Relaxed structures from a DFT study of interstitial H near the interface of h-BN on monolayer WSe2

They can include metastable forms and reference structures, such as a clean host or a free molecule. Learned potentials proposed many of the starting structures, and made any amorphous part.

A periodic cell (B84HN84Se32W16, charge -1), relaxed in r2SCAN+rVV10:
217
Lattice="13.1978 0 0 0 11.4296 0 0 0 16.7688" pbc="T T T"
Se 2.386 0.465 1.572
Se 5.684 0.468 1.569
Se 8.984 0.464 1.553
Se 12.281 0.469 1.569
Se 0.737 3.32 1.571
Se 4.038 3.325 1.572
Se 7.335 3.318 1.57
Se 10.637 3.322 1.568
Se 2.384 6.183 1.572
Se 5.686 6.18 1.574
Se 8.981 6.181 1.57
Se 12.284 6.18 1.57
Se 0.739 9.04 1.57
Se 4.038 9.034 1.572
Se 7.338 9.038 1.569
Se 10.633 9.035 1.568
W 2.389 2.371 3.237
W 5.686 2.371 3.236
W 8.987 2.362 3.231
W 12.286 2.371 3.235
W 0.736 5.226 3.236
W 4.036 5.23 3.238
W 7.336 5.225 3.238
W 10.633 5.229 3.235
W 2.387 8.086 3.237
W 5.689 8.085 3.239
W 8.985 8.084 3.235
W 12.287 8.085 3.235
W 0.735 10.945 3.237
W 4.036 10.941 3.237
W 7.341 10.947 3.231
W 10.628 10.945 3.23
Se 2.385 0.465 4.901
Se 5.686 0.467 4.897
Se 8.985 0.464 4.898
Se 12.278 0.468 4.897
Se 0.735 3.32 4.901
Se 4.038 3.324 4.903
Se 7.338 3.316 4.898
Se 10.635 3.322 4.896
Se 2.383 6.183 4.902
Se 5.686 6.179 4.903
Se 8.983 6.182 4.901
Se 12.283 6.18 4.899
Se 0.737 9.04 4.901
Se 4.036 9.035 4.902
Se 7.34 9.042 4.899
Se 10.634 9.037 4.896
B 2.299 0.399 8.346
B 8.897 0.399 8.261
N 3.713 0.671 8.341
N 10.313 0.671 8.259
B 6.54 1.215 8.29
B 13.139 1.215 8.326
N 1.355 1.488 8.343
N 7.953 1.489 8.257
B 4.183 2.032 8.337
B 10.782 2.032 8.288
N 5.597 2.304 8.303
N 12.197 2.304 8.303
B 8.425 2.848 8.302
N 9.838 3.12 8.311
B 6.069 3.665 8.326
B 12.668 3.665 8.339
N 7.483 3.938 8.335
B 10.31 4.48 8.336
N 5.126 4.753 8.345
N 11.725 4.753 8.337
B 7.955 5.297 8.345
B 5.598 6.114 8.346
B 12.196 6.114 8.347
N 7.012 6.386 8.337
B 9.839 6.93 8.33
N 11.253 7.203 8.336
B 7.482 7.747 8.321
N 8.897 8.018 8.299
B 11.724 8.564 8.343
N 6.539 8.835 8.331
B 9.368 9.38 8.289
N 10.782 9.653 8.32
B 7.012 10.195 8.302
N 1.827 10.468 8.349
N 8.425 10.467 8.256
B 4.656 11.012 8.346
B 11.254 11.013 8.305
N 6.07 11.284 8.318
N 12.669 11.284 8.335
B 1.826 2.849 8.366
N 3.24 3.12 8.368
N 0.884 3.938 8.377
B 3.712 4.481 8.369
B 1.356 5.298 8.379
N 2.77 5.569 8.385
N 9.369 5.569 8.35
N 0.413 6.386 8.361
B 3.241 6.93 8.366
N 4.654 7.203 8.355
B 0.883 7.747 8.36
N 2.298 8.019 8.353
B 5.126 8.564 8.355
N 13.138 8.835 8.36
B 2.77 9.38 8.359
N 4.184 9.653 8.368
B 0.412 10.196 8.351
N 8.895 0.405 11.236
B 10.301 0.675 11.422
B 7.959 1.487 11.423
B 8.427 10.482 11.422
N 6.543 1.22 11.515
N 10.778 2.034 11.514
N 8.425 2.849 11.517
N 9.365 9.389 11.514
B 10.778 9.66 11.549
N 7.014 10.203 11.516
N 11.248 11.02 11.513
N 2.297 0.404 11.643
B 3.713 0.676 11.635
N 13.136 1.22 11.611
B 1.352 1.492 11.642
N 4.185 2.036 11.633
B 5.602 2.306 11.597
B 12.19 2.306 11.596
N 1.826 2.853 11.649
B 9.837 3.123 11.552
N 6.069 3.668 11.614
N 12.664 3.668 11.633
B 0.881 3.94 11.65
B 7.485 3.937 11.599
N 3.712 4.486 11.649
N 10.309 4.485 11.614
B 5.127 4.757 11.645
B 11.722 4.757 11.635
N 7.954 5.301 11.632
B 9.367 5.575 11.633
N 5.598 6.119 11.648
N 12.194 6.119 11.642
B 0.41 6.391 11.649
B 7.013 6.391 11.642
N 9.838 6.938 11.629
B 11.251 7.21 11.632
N 0.882 7.752 11.644
N 7.483 7.753 11.614
B 8.896 8.03 11.596
N 5.127 8.57 11.634
N 11.722 8.57 11.609
B 6.543 8.845 11.598
B 13.135 8.842 11.632
N 2.768 9.385 11.646
B 4.184 9.658 11.636
N 0.409 10.202 11.629
B 1.823 10.474 11.645
N 4.656 11.018 11.613
B 6.071 11.29 11.551
B 12.66 11.29 11.594
B 3.241 3.124 11.65
N 1.354 5.302 11.65
B 2.769 5.574 11.655
N 3.24 6.936 11.651
B 4.656 7.209 11.651
B 2.297 8.024 11.651
H 8.911 0.4 13.471
B 8.908 0.401 14.685
B 2.315 0.405 14.92
N 3.727 0.677 14.922
N 1.372 1.494 14.934
B 1.837 2.854 14.907
N 3.249 3.127 14.905
B 12.678 3.668 14.943
N 0.895 3.944 14.891
B 3.72 4.487 14.906
B 10.315 4.47 14.923
N 5.131 4.76 14.939
N 11.734 4.756 14.921
B 1.363 5.303 14.883
B 7.961 5.298 14.944
N 2.777 5.575 14.879
N 9.377 5.567 14.913
B 5.605 6.118 14.934
B 12.201 6.117 14.904
N 0.421 6.392 14.892
N 7.017 6.387 14.947
B 3.249 6.936 14.899
B 9.845 6.929 14.946
N 4.66 7.206 14.917
N 11.261 7.206 14.914
B 0.89 7.754 14.896
N 2.307 8.025 14.906
B 5.138 8.567 14.928
B 11.725 8.576 14.912
N 13.147 8.841 14.893
B 2.784 9.387 14.9
N 4.196 9.657 14.891
N 10.79 9.658 14.948
B 0.424 10.202 14.925
N 1.841 10.473 14.911
B 4.68 11.019 14.916
B 6.565 1.228 15.042
B 13.153 1.22 14.982
B 4.196 2.039 14.95
B 10.794 2.018 15.044
N 5.599 2.314 15.021
N 12.218 2.312 15.02
B 8.424 2.838 15.026
N 9.848 3.118 14.958
B 6.077 3.67 14.985
N 7.487 3.947 14.982
B 7.491 7.748 14.988
N 8.905 8.01 15.02
N 6.544 8.831 14.987
B 9.364 9.388 15.04
B 7.039 10.195 15.029
B 11.261 11.031 15.024
N 6.085 11.288 14.955
N 12.69 11.288 14.98
N 10.348 0.678 15.113
N 7.948 1.509 15.11
N 8.428 10.446 15.114

A periodic cell (B84HN84Se32W16, charge -1), relaxed in r2SCAN+rVV10:
217
Lattice="13.1978 0 0 0 11.4296 0 0 0 16.7688" pbc="T T T"
Se 1.975 0.757 1.581
Se 5.274 0.76 1.588
Se 8.574 0.762 1.601
Se 11.867 0.759 1.587
Se 0.318 3.614 1.579
Se 3.624 3.621 1.58
Se 6.922 3.614 1.588
Se 10.217 3.621 1.588
Se 1.972 6.476 1.578
Se 5.278 6.477 1.585
Se 8.57 6.477 1.589
Se 11.871 6.476 1.585
Se 0.318 9.336 1.583
Se 3.622 9.329 1.584
Se 6.92 9.337 1.6
Se 10.217 9.329 1.599
W 1.973 2.665 3.244
W 11.869 2.665 3.25
W 0.325 5.521 3.245
W 3.623 5.525 3.245
W 1.97 8.38 3.247
W 0.324 11.24 3.249
W 3.623 11.236 3.249
W 5.269 2.666 3.25
W 8.572 2.667 3.259
W 6.923 5.52 3.253
W 10.222 5.525 3.253
W 5.271 8.38 3.256
W 8.569 8.379 3.26
W 11.872 8.379 3.255
W 6.922 11.241 3.26
W 10.223 11.236 3.26
Se 1.975 0.762 4.912
Se 5.267 0.763 4.92
Se 8.575 0.76 4.926
Se 11.874 0.763 4.919
Se 0.322 3.616 4.91
Se 3.618 3.623 4.911
Se 6.915 3.616 4.919
Se 10.224 3.622 4.918
Se 1.972 6.475 4.911
Se 5.271 6.472 4.916
Se 8.57 6.472 4.921
Se 11.877 6.471 4.915
Se 0.325 9.337 4.915
Se 3.615 9.33 4.915
Se 6.918 9.336 4.925
Se 10.22 9.328 4.924
B 2.425 0.322 8.337
B 9.021 0.318 8.34
N 3.838 0.594 8.324
N 10.437 0.593 8.315
B 0.067 1.137 8.333
B 6.668 1.136 8.329
N 1.481 1.411 8.35
N 8.079 1.41 8.335
B 4.31 1.954 8.338
B 10.907 1.952 8.331
N 5.723 2.227 8.32
N 12.323 2.227 8.319
B 8.551 2.768 8.35
N 9.965 3.041 8.344
B 6.196 3.586 8.335
B 12.794 3.587 8.335
N 7.609 3.859 8.343
B 3.839 4.402 8.345
B 10.436 4.401 8.332
N 5.252 4.675 8.327
N 11.851 4.675 8.321
B 1.481 5.22 8.342
B 8.08 5.219 8.33
N 2.896 5.492 8.333
N 9.495 5.491 8.316
B 5.724 6.036 8.335
B 12.321 6.037 8.333
N 0.538 6.308 8.328
N 7.137 6.307 8.318
B 3.368 6.853 8.337
B 9.964 6.854 8.326
N 4.78 7.125 8.345
N 11.379 7.125 8.338
B 1.01 7.67 8.336
B 7.609 7.67 8.329
N 2.424 7.942 8.324
N 9.023 7.941 8.311
N 0.068 8.757 8.349
N 6.666 8.756 8.343
B 2.898 9.303 8.335
B 9.493 9.304 8.339
N 4.311 9.574 8.345
N 10.91 9.574 8.338
B 0.539 10.118 8.336
B 7.141 10.117 8.344
N 1.954 10.39 8.324
N 8.552 10.39 8.307
B 4.784 10.934 8.334
B 11.379 10.934 8.33
N 6.196 11.206 8.318
N 12.795 11.206 8.321
B 1.953 2.771 8.362
N 3.366 3.042 8.359
N 1.011 3.86 8.355
B 5.255 8.486 8.353
B 11.85 8.487 8.351
N 9.028 0.348 11.475
B 10.416 0.6 11.521
B 8.093 1.406 11.521
N 10.911 1.965 11.537
N 8.551 2.784 11.537
N 9.969 6.849 11.535
B 9.032 7.959 11.521
N 5.239 8.484 11.541
N 11.855 8.482 11.537
B 6.662 8.779 11.524
N 9.507 9.287 11.479
B 10.89 9.567 11.522
N 7.109 10.117 11.48
N 4.767 10.936 11.541
B 6.197 11.193 11.524
N 2.417 0.322 11.606
B 3.834 0.592 11.586
N 0.062 1.139 11.603
N 6.665 1.139 11.575
B 1.474 1.409 11.611
N 4.307 1.955 11.606
B 5.73 2.22 11.6
B 12.317 2.228 11.582
N 1.951 2.771 11.614
B 3.368 3.041 11.615
B 9.964 3.047 11.55
N 6.194 3.59 11.605
N 12.795 3.589 11.599
B 1.009 3.859 11.611
B 7.611 3.866 11.581
N 3.837 4.404 11.617
N 10.439 4.408 11.578
B 5.255 4.678 11.612
B 11.85 4.677 11.588
N 1.481 5.219 11.612
N 8.079 5.227 11.59
B 2.895 5.492 11.614
B 9.495 5.498 11.569
N 5.722 6.039 11.603
N 12.325 6.035 11.586
B 0.537 6.308 11.6
B 7.14 6.324 11.595
N 3.362 6.852 11.604
B 4.779 7.128 11.584
B 11.378 7.126 11.551
N 1.008 7.668 11.599
N 7.607 7.676 11.575
B 2.42 7.941 11.6
B 0.061 8.757 11.58
N 2.886 9.302 11.591
B 4.303 9.575 11.556
N 0.532 10.119 11.6
B 1.944 10.391 11.6
N 11.373 10.937 11.574
B 12.776 11.206 11.596
B 8.548 10.395 11.91
H 8.55 10.398 13.124
B 1.95 2.762 14.85
B 2.423 0.313 14.877
N 3.838 0.584 14.903
B 0.064 1.128 14.891
N 1.478 1.401 14.863
B 4.309 1.945 14.893
B 10.901 1.941 14.933
N 5.723 2.216 14.929
N 12.317 2.216 14.899
B 8.548 2.755 14.915
N 3.365 3.033 14.857
N 9.961 3.031 14.893
B 6.194 3.576 14.892
B 12.789 3.577 14.869
N 7.608 3.848 14.879
N 1.007 3.851 14.851
B 3.837 4.394 14.866
B 10.432 4.393 14.878
N 5.25 4.667 14.885
N 11.847 4.667 14.878
B 1.478 5.212 14.86
B 8.078 5.21 14.892
N 2.894 5.484 14.87
N 9.491 5.485 14.898
B 5.722 6.029 14.887
B 12.316 6.03 14.873
N 0.534 6.301 14.872
N 7.136 6.3 14.92
B 3.366 6.846 14.867
B 9.96 6.849 14.934
N 4.78 7.119 14.874
N 11.374 7.119 14.898
B 1.005 7.663 14.865
N 2.421 7.934 14.875
B 5.257 8.48 14.912
B 11.842 8.481 14.913
N 0.061 8.75 14.869
B 2.896 9.295 14.876
N 4.311 9.566 14.897
B 0.534 10.11 14.885
N 1.95 10.382 14.883
B 4.786 10.925 14.936
N 12.79 11.198 14.922
N 10.43 0.583 15.036
B 6.666 1.126 14.993
N 8.079 1.397 15.016
B 7.608 7.662 14.986
N 9.02 7.936 15.037
N 6.668 8.751 15.007
N 10.901 9.567 15.011
B 11.373 10.925 14.988
N 6.197 11.195 15.037
B 9.016 0.303 15.132
B 9.486 9.3 15.133
B 7.145 10.109 15.13
N 8.549 10.38 15.348

A periodic cell (B84HN84Se32W16, charge -1), relaxed in r2SCAN+rVV10:
217
Lattice="13.1978 0 0 0 11.4296 0 0 0 16.7688" pbc="T T T"
Se 3.29 2.594 1.573
Se 6.593 2.596 1.571
Se 9.891 2.595 1.574
Se 13.192 2.599 1.575
Se 1.642 5.454 1.577
Se 4.936 5.454 1.573
Se 8.239 5.454 1.574
Se 11.537 5.457 1.575
Se 3.294 8.312 1.573
Se 6.589 8.309 1.571
Se 9.893 8.314 1.573
Se 13.191 8.309 1.575
Se 1.639 11.172 1.573
Se 4.939 11.169 1.556
Se 8.236 11.172 1.572
Se 11.539 11.17 1.575
W 1.642 1.645 3.239
W 4.943 1.637 3.234
W 8.242 1.645 3.238
W 11.542 1.646 3.241
W 3.291 4.5 3.242
W 6.589 4.503 3.239
W 9.889 4.501 3.24
W 13.189 4.504 3.242
W 1.644 7.36 3.242
W 4.941 7.358 3.238
W 8.243 7.36 3.238
W 11.541 7.36 3.241
W 3.297 10.221 3.234
W 6.583 10.219 3.233
W 9.889 10.218 3.24
W 13.189 10.215 3.24
Se 3.293 2.591 4.902
Se 6.591 2.596 4.9
Se 9.889 2.594 4.905
Se 13.193 2.598 4.906
Se 1.642 5.454 4.906
Se 4.939 5.456 4.904
Se 8.238 5.455 4.903
Se 11.536 5.457 4.906
Se 3.296 8.316 4.902
Se 6.59 8.311 4.899
Se 9.891 8.313 4.905
Se 13.19 8.31 4.906
Se 1.641 11.17 4.901
Se 4.94 11.169 4.901
Se 8.233 11.171 4.901
Se 11.539 11.169 4.904
N 6.285 0.068 8.261
N 12.883 0.068 8.344
B 2.513 0.611 8.294
B 9.112 0.611 8.33
N 3.926 0.885 8.259
N 10.526 0.884 8.346
B 0.156 1.428 8.341
B 6.754 1.428 8.292
N 1.569 1.7 8.306
N 8.169 1.7 8.306
B 4.397 2.244 8.303
N 5.811 2.516 8.316
B 2.041 3.061 8.328
B 8.64 3.061 8.341
N 3.455 3.334 8.334
B 6.283 3.876 8.342
N 1.098 4.149 8.35
N 7.697 4.149 8.342
B 3.927 4.693 8.347
B 1.57 5.51 8.349
N 2.984 5.782 8.34
B 5.812 6.326 8.334
N 7.226 6.599 8.338
B 3.455 7.143 8.325
N 4.869 7.414 8.302
B 7.696 7.96 8.344
N 2.512 8.231 8.336
B 5.341 8.776 8.291
N 6.755 9.049 8.318
B 2.984 9.591 8.307
N 4.397 9.863 8.26
B 0.629 10.409 8.349
B 7.227 10.409 8.307
N 2.042 10.68 8.325
N 8.641 10.68 8.341
B 4.87 11.225 8.264
B 11.469 11.225 8.349
B 10.997 2.245 8.368
N 12.41 2.516 8.373
N 10.054 3.334 8.376
B 12.882 3.877 8.375
B 10.526 4.694 8.382
N 5.341 4.965 8.357
N 11.94 4.965 8.392
B 8.169 5.51 8.351
N 9.583 5.782 8.364
B 12.411 6.326 8.37
N 0.627 6.599 8.357
B 10.053 7.143 8.364
N 11.468 7.415 8.357
B 1.099 7.96 8.357
N 9.11 8.231 8.365
B 11.94 8.776 8.361
N 0.156 9.049 8.367
B 9.582 9.592 8.357
N 10.997 9.864 8.354
N 4.867 11.228 11.239
B 6.273 0.069 11.425
B 3.931 0.88 11.426
B 4.399 9.875 11.426
N 2.515 0.614 11.518
N 6.75 1.428 11.518
N 4.397 2.243 11.52
N 5.338 8.782 11.518
N 2.986 9.597 11.519
N 7.22 10.414 11.517
B 12.882 0.069 11.639
N 9.108 0.614 11.615
B 10.522 0.886 11.645
N 0.157 1.43 11.637
B 1.574 1.7 11.6
B 8.162 1.7 11.599
B 5.809 2.517 11.555
N 2.041 3.062 11.617
N 8.637 3.062 11.636
B 3.457 3.331 11.602
N 6.281 3.879 11.617
B 1.099 4.151 11.649
B 7.694 4.151 11.639
N 3.926 4.695 11.636
B 5.339 4.969 11.637
N 8.166 5.513 11.645
B 2.985 5.785 11.645
N 5.81 6.331 11.633
B 7.223 6.603 11.635
N 3.455 7.147 11.618
N 10.052 7.146 11.648
B 4.868 7.423 11.6
N 1.099 7.964 11.638
N 7.694 7.964 11.613
B 2.515 8.239 11.602
B 9.107 8.235 11.636
N 11.938 8.779 11.649
B 0.156 9.052 11.64
B 6.75 9.054 11.552
N 9.579 9.596 11.633
B 10.993 9.867 11.649
N 0.628 10.412 11.616
B 2.044 10.684 11.554
B 8.632 10.684 11.598
N 11.467 11.228 11.647
N 10.996 2.246 11.652
B 12.411 2.518 11.654
B 10.051 3.334 11.653
N 12.882 3.879 11.653
N 10.524 4.696 11.654
B 11.939 4.968 11.658
N 1.57 5.513 11.651
B 9.58 5.785 11.653
N 12.41 6.33 11.655
B 0.628 6.603 11.655
B 11.466 7.418 11.655
H 4.881 11.217 13.474
B 4.879 11.217 14.689
N 12.895 0.063 14.926
N 10.54 0.88 14.939
B 11.005 2.241 14.912
N 12.417 2.514 14.907
B 8.648 3.054 14.948
N 10.063 3.331 14.9
B 6.285 3.857 14.925
B 12.888 3.873 14.908
N 1.101 4.146 14.942
N 7.704 4.142 14.923
B 3.931 4.684 14.949
B 10.531 4.69 14.887
N 5.347 4.954 14.914
N 11.945 4.962 14.88
B 1.575 5.504 14.938
B 8.171 5.504 14.908
N 9.589 5.778 14.897
B 5.815 6.315 14.95
B 12.417 6.322 14.902
N 0.63 6.592 14.922
N 7.231 6.593 14.92
B 10.057 7.141 14.899
N 11.475 7.411 14.91
B 1.108 7.954 14.933
B 7.695 7.963 14.918
N 9.117 8.227 14.896
B 11.952 8.773 14.904
N 0.166 9.044 14.898
B 9.592 9.589 14.926
N 11.009 9.859 14.913
B 0.651 10.406 14.919
B 11.483 11.221 14.923
B 2.535 0.614 15.044
B 9.123 0.606 14.985
B 0.166 1.425 14.953
B 6.765 1.405 15.047
N 1.57 1.7 15.025
N 8.188 1.698 15.023
B 4.394 2.225 15.032
N 5.818 2.504 14.961
B 2.047 3.056 14.992
N 3.457 3.333 14.992
N 2.987 5.774 14.952
B 3.461 7.134 14.991
N 4.875 7.397 15.024
N 2.514 8.217 14.988
B 5.334 8.775 15.046
N 6.76 9.045 14.958
B 3.008 9.581 15.029
B 7.231 10.418 15.028
N 2.055 10.675 14.954
N 8.66 10.675 14.98
N 6.319 0.065 15.116
N 3.918 0.895 15.115
N 4.398 9.832 15.115

A periodic cell (B84HN84Se32W16, net moment 1 μB), relaxed in r2SCAN+rVV10:
217
Lattice="13.1978 0 0 0 11.4296 0 0 0 16.7688" pbc="T T T"
Se 1.919 0.617 1.578
Se 5.214 0.613 1.578
Se 8.518 0.617 1.577
Se 11.814 0.614 1.577
Se 0.264 3.477 1.577
Se 3.566 3.474 1.577
Se 6.863 3.476 1.577
Se 10.165 3.474 1.576
Se 1.915 6.328 1.577
Se 5.219 6.332 1.577
Se 8.514 6.328 1.577
Se 11.818 6.332 1.576
Se 0.267 9.189 1.576
Se 3.563 9.192 1.577
Se 6.865 9.189 1.571
Se 10.163 9.192 1.577
W 1.916 2.523 3.241
W 5.216 2.52 3.241
W 8.515 2.523 3.24
W 11.815 2.52 3.241
W 0.267 5.379 3.244
W 3.568 5.379 3.241
W 6.866 5.379 3.244
W 10.167 5.379 3.24
W 1.917 8.235 3.241
W 5.217 8.238 3.239
W 8.514 8.236 3.239
W 11.815 8.237 3.24
W 0.269 11.094 3.241
W 3.566 11.094 3.245
W 6.867 11.093 3.24
W 10.166 11.094 3.244
Se 1.916 0.619 4.908
Se 5.218 0.615 4.907
Se 8.514 0.619 4.906
Se 11.816 0.616 4.907
Se 0.265 3.473 4.907
Se 3.566 3.474 4.905
Se 6.864 3.473 4.907
Se 10.165 3.474 4.904
Se 1.918 6.331 4.907
Se 5.216 6.335 4.906
Se 8.517 6.332 4.906
Se 11.814 6.334 4.907
Se 0.266 9.188 4.905
Se 3.565 9.187 4.906
Se 6.866 9.188 4.904
Se 10.163 9.187 4.906
N 6.359 0.268 8.331
N 12.958 0.268 8.343
B 2.587 0.813 8.34
B 9.186 0.813 8.333
N 4.001 1.086 8.338
N 10.6 1.085 8.338
B 0.231 1.629 8.339
B 6.83 1.629 8.329
N 1.645 1.902 8.341
N 8.243 1.902 8.331
N 5.886 2.717 8.335
N 12.485 2.718 8.343
B 8.716 3.263 8.348
B 6.358 4.078 8.335
B 12.957 4.078 8.344
N 1.174 4.351 8.345
N 7.773 4.351 8.336
N 5.416 5.166 8.339
N 12.015 5.166 8.345
B 1.645 5.712 8.342
B 8.244 5.712 8.332
N 3.06 5.983 8.339
N 9.658 5.983 8.335
B 5.886 6.528 8.33
B 12.486 6.528 8.339
N 0.701 6.8 8.342
N 7.3 6.8 8.329
B 3.53 7.344 8.331
B 10.129 7.344 8.329
N 4.944 7.617 8.327
N 11.543 7.617 8.334
B 7.771 8.161 8.341
N 2.587 8.432 8.335
N 9.186 8.432 8.328
B 5.416 8.978 8.341
B 12.015 8.978 8.35
B 3.059 9.793 8.336
B 9.658 9.793 8.331
N 4.473 10.066 8.332
N 11.072 10.066 8.337
B 7.301 10.609 8.344
N 2.116 10.881 8.343
N 8.715 10.881 8.334
B 4.944 11.427 8.332
B 11.543 11.427 8.339
B 4.472 2.446 8.351
B 11.071 2.446 8.353
B 2.117 3.263 8.355
N 3.53 3.534 8.376
N 10.129 3.534 8.373
B 4.002 4.894 8.353
B 10.601 4.894 8.353
B 1.173 8.161 8.352
N 0.231 9.249 8.375
N 6.829 9.249 8.361
B 0.702 10.609 8.355
N 4.943 0 11.596
N 11.541 0 11.615
B 6.357 0.275 11.579
B 12.955 0.272 11.617
N 2.586 0.816 11.618
N 9.186 0.818 11.596
B 3.999 1.089 11.612
B 10.6 1.089 11.608
N 0.229 1.633 11.618
N 6.828 1.635 11.595
B 1.643 1.905 11.619
B 8.242 1.906 11.599
N 4.471 2.449 11.618
N 11.071 2.449 11.614
B 5.885 2.723 11.609
B 12.485 2.721 11.616
N 2.114 3.265 11.621
N 8.714 3.266 11.608
B 3.528 3.538 11.619
B 10.128 3.538 11.609
N 6.356 4.083 11.613
N 12.956 4.082 11.617
B 1.172 4.354 11.618
B 7.771 4.353 11.605
N 4 4.898 11.617
N 10.599 4.898 11.61
B 5.413 5.171 11.609
B 12.013 5.17 11.612
N 1.643 5.714 11.617
N 8.243 5.713 11.595
B 3.056 5.986 11.609
B 9.657 5.986 11.597
N 5.885 6.532 11.594
N 12.485 6.531 11.614
B 0.7 6.803 11.614
B 7.3 6.801 11.578
N 3.526 7.347 11.595
N 10.129 7.347 11.592
B 4.939 7.619 11.578
B 11.542 7.619 11.606
N 1.171 8.164 11.612
N 7.775 8.159 11.552
B 2.584 8.436 11.6
B 9.187 8.434 11.577
N 5.407 8.979 11.552
N 12.012 8.98 11.613
B 0.229 9.253 11.614
B 6.828 9.253 11.603
N 3.055 9.797 11.598
N 9.655 9.797 11.593
B 4.468 10.069 11.58
B 11.07 10.069 11.608
N 0.7 10.613 11.618
N 7.301 10.62 11.552
B 2.113 10.886 11.611
B 8.715 10.888 11.578
H 6.828 9.254 13.384
B 6.829 9.255 14.799
B 6.353 0.279 14.934
B 12.955 0.276 14.903
N 1.17 0.548 14.897
N 7.77 0.544 14.905
B 3.998 1.093 14.936
B 10.601 1.093 14.921
N 5.412 1.368 14.923
N 12.014 1.365 14.895
B 1.642 1.908 14.901
B 8.242 1.905 14.9
N 3.055 2.18 14.922
N 9.656 2.179 14.91
B 5.885 2.725 14.913
B 12.485 2.725 14.893
N 0.7 2.996 14.886
N 7.3 2.993 14.894
B 3.527 3.54 14.923
B 10.127 3.54 14.908
N 4.941 3.812 14.925
N 11.542 3.813 14.903
B 1.171 4.356 14.908
B 7.771 4.353 14.919
N 2.584 4.628 14.916
N 9.184 4.628 14.909
B 5.412 5.171 14.935
B 12.012 5.173 14.904
N 0.229 5.445 14.916
B 3.055 5.988 14.909
B 9.656 5.99 14.898
N 4.467 6.257 14.919
N 11.069 6.261 14.888
B 0.702 6.806 14.908
B 7.299 6.799 14.946
N 2.115 7.079 14.893
N 8.713 7.079 14.904
B 4.94 7.616 14.93
B 11.545 7.621 14.903
N 12.958 7.894 14.909
B 2.587 8.439 14.9
B 9.192 8.439 14.93
N 4.002 8.71 14.901
N 10.605 8.71 14.913
B 0.231 9.255 14.916
N 1.645 9.528 14.914
B 4.467 10.075 14.945
B 11.074 10.071 14.931
N 12.486 10.344 14.92
B 2.112 10.889 14.923
B 8.72 10.889 14.945
N 6.828 5.439 14.95
N 6.351 7.877 14.967
N 8.26 9.53 14.967
N 5.874 10.356 14.969
N 3.524 11.163 14.952
N 10.133 11.162 14.95
